DFT results

According to DFT-PBEsol, a neutral Pt-on-Pd antisite (Pt_Pd) in orthorhombic PtPdAl intermetallic (Pnma) (24-atom cell, from the pure elements) has a formation energy of 0.0 eV.
At the r2SCAN+rVV10 level, a neutral S vacancy (V_S) (site 1 of 7) in trigonal TaMo3S7Te (P3m1) (36-atom cell, from the pure elements) shows a formation energy of 3.3 eV.
At the DFT-r2SCAN level, a neutral O vacancy (V_O) (next to 2 Zr) in tetragonal barium zirconium tin oxide (Ba2ZrSnO6) (P4/mmm) (30-atom cell, from the pure elements) shows a formation energy of 7.1 eV.
At the r2SCAN+SOC level, a neutral La self-interstitial (La_i) in monoclinic La3Rh4Ga2 intermetallic (C2/m) (27-atom cell, from the pure elements) (remark: doubtful: it includes the strain energy of another functional's geometry) shows a formation energy of 1.9 eV.
According to SevenNet-0 (machine-learned potential), a neutral Se vacancy (V_Se) (next to 2 Mg and 4 Pb) in triclinic magnesium lead selenide (MgPbSe2) (P-1) (32-atom cell, from the pure elements) has a formation energy of 1.6 eV.
At the r2SCAN+D3(BJ) level, a neutral Se vacancy (V_Se) in trigonal PtSeTe (P-3m1) (24-atom cell, from the pure elements) shows a formation energy of 1.8 eV.
At the MACE-MPA-0 (machine-learned potential) level, a neutral Zr vacancy (V_Zr) (4-fold site) in tetragonal zirconium germanide (Zr3Ge2) (P4/mbm) (30-atom cell, Zr-rich) shows a formation energy of 2.6 eV.
At the DFT-r2SCAN level, a neutral Tl-on-Ac antisite (Tl_Ac) in monoclinic actinium yttrium thallium selenide (AcYTl2Se4) (P2/m) (32-atom cell, from the pure elements) shows a formation energy of 5.6 eV.
According to r2SCAN+SOC, a neutral Zr vacancy (V_Zr) (next to 3 C and 2 O) in monoclinic Zr8C4O3 (C2/m) (30-atom cell, from the pure elements) (remark: doubtful: it includes the strain energy of another functional's geometry) has a formation energy of 3.6 eV.
At the PET-OMat-S (machine-learned potential) level, a neutral Na vacancy (V_Na) in trigonal sodium iron aluminum hydride (NaFeAlH6) (P312) (72-atom cell, from the pure elements) shows a formation energy of 1.1 eV.
According to BLYP, a neutral Ge vacancy (V_Ge) in tetragonal CrGeO4 (I41md) (36-atom cell, from the pure elements) (remark: doubtful: it includes the strain energy of another functional's geometry) has a formation energy of 5.7 eV.
According to rSCAN, a neutral Ca vacancy (V_Ca) (site 2 of 2) in trigonal calcium magnesium hydride (Ca4Mg3H14) (P31m) (63-atom cell, from the pure elements) (remark: doubtful: it includes the strain energy of another functional's geometry) has a formation energy of 7.3 eV.
At the DFT-r2SCAN level, a neutral O vacancy (V_O) (next to 1 Ge, 1 Hf and 1 Sn) in orthorhombic HfSn2GeO8 (Immm) (24-atom cell, from the pure elements) shows a formation energy of 4.5 eV.
According to DFT-r2SCAN, a neutral Se vacancy (V_Se) in cubic molybdenum copper selenide (MoCu3Se4) (P-43m) (32-atom cell, from the pure elements) has a formation energy of 3.0 eV.
According to DFT-PBEsol, the neutral Li interstitial (Li_i) in rhombohedral beryllium cadmium zinc sulfide (Be3CdZn3S7) (R3m) (42-atom cell, from the pure elements) has a formation energy of 0.6 eV.
According to WC, a neutral O vacancy (V_O) (next to 1 Bi and 1 Sc) in triclinic scandium bismuth oxide (ScBiO3) (P-1) (30-atom cell, from the pure elements) (remark: doubtful: it includes the strain energy of another functional's geometry) has a formation energy of 3.4 eV.
At the DFT-PBEsol level, a neutral Ti-on-Cr antisite (site 1 of 2) in NiCr2TiO6 (R3) (40-atom cell, from the pure elements) shows a formation energy of -2.7 eV.
At the DFT-HSE06 level, a neutral Rh vacancy (V_Rh) (4-fold site) in tetragonal rhodium nickel sulfide (Rh5NiS8) (I-4m2) (28-atom cell, from the pure elements) (remark: doubtful: it includes the strain energy of another functional's geometry) shows a formation energy of 1.6 eV.
At the r2SCAN+rVV10 level, a neutral Ge-on-Pd antisite (Ge_Pd) (next to 4 Ge, 4 Ni, 4 Pd and 1 Si) in tetragonal ordered PdNiGe0.5Si0.5 (P4mm) (24-atom cell, from the pure elements) shows a formation energy of 3.0 eV.
At the DFT-r2SCAN level, a neutral Pd vacancy (V_Pd) (site 3 of 5) in tetragonal TaPd14Cu intermetallic (P4/mmm) (32-atom cell, from the pure elements) shows a formation energy of 1.5 eV.
According to DFT-PBEsol, a neutral Ni vacancy (V_Ni) in orthorhombic Fe3PtNi4 intermetallic (Pmmm) (32-atom cell, from the pure elements) has a formation energy of 1.9 eV.
According to PET-OMat-S (machine-learned potential), a neutral Ge self-interstitial (Ge_i) in tetragonal calcium cobalt nickel germanide (CaCoNiGe2) (I-4m2) (25-atom cell, from the pure elements) has a formation energy of 2.7 eV.
According to r2SCAN+D4, a neutral Se vacancy (V_Se) (5-fold site) in monoclinic potassium selenide (K2Se5) (C2/m) (28-atom cell, K-rich) has a formation energy of -0.4 eV.
At the r2SCAN+rVV10 level, the neutral N interstitial (N_i) in tetragonal Zr2MnPt9 intermetallic (P4/mmm) (24-atom cell, from the pure elements) (remark: doubtful: it includes the strain energy of another functional's geometry) shows a formation energy of 2.5 eV.
According to r2SCAN+D3(BJ)-ATM, a neutral Mg vacancy (V_Mg) (site 1 of 3) in trigonal magnesium cadmium zinc selenide (Mg3Cd2ZnSe6) (P3m1) (48-atom cell, from the pure elements) (remark: doubtful: it includes the strain energy of another functional's geometry) has a formation energy of 5.4 eV.
According to DFT (LDA), a neutral Ga vacancy (V_Ga) (site 3 of 4) in orthorhombic ordered GaTe0.25Se0.75 (Pmn21) (32-atom cell, from the pure elements) (remark: doubtful: it includes the strain energy of another functional's geometry) has a formation energy of 2.3 eV.
According to DFT-r2SCAN, a neutral Co vacancy (V_Co) in tetragonal lanthanum cobalt arsenide (LaCoAs2) (I4/mmm) (32-atom cell, from the pure elements) (remark: doubtful: the cells may differ in a second way, such as a distortion that only some of them made, so their differences needn't come from the stated change) has a formation energy of 0.3 eV.
At the DFT-r2SCAN level, a neutral Ga vacancy (5-fold site) in Ba2Zn4Ga3Si (P-4m2) (30-atom cell, from the pure elements) shows a formation energy of 1.4 eV.
According to DFT (LDA), a neutral Pt vacancy (V_Pt) (next to 4 Pt and 8 Zn) in monoclinic RhPt5Zn6 intermetallic (P2/m) (24-atom cell, from the pure elements) (remark: doubtful: it includes the strain energy of another functional's geometry) has a formation energy of 1.7 eV.
According to DFT-HSE06, a neutral Sn vacancy (V_Sn) (next to 4 Ge) in triclinic SnGe4Si (P1) (24-atom cell, from the pure elements) (remark: doubtful: it includes the strain energy of another functional's geometry) has a formation energy of 2.7 eV.
At the DFT-r2SCAN level, a neutral Mg vacancy (V_Mg) in tetragonal magnesium rhodium nickel nitride (MgRh2NiN) (P4/mmm) (30-atom cell, from the pure elements) shows a formation energy of 2.5 eV.
At the PET-MAD-S 1.6 (machine-learned potential) level, a neutral Sc-on-Pd antisite in Sc2PdAg (Fm-3m) (32-atom cell, from the pure elements) shows a formation energy of 2.4 eV.